Simulation summary

With GGA-PBE, we obtain for wurtzite AlN(11-20) surface (9.4 Å thick) a surface formation energy of 2.20 J m⁻².